Simulation summary

At the DFT-PBE level, a Ge_i^{0} center in ordered Ge0.75Si0.25O2 [C2] (24-atom cell, from the pure elements) shows a formation energy of 1.89 eV.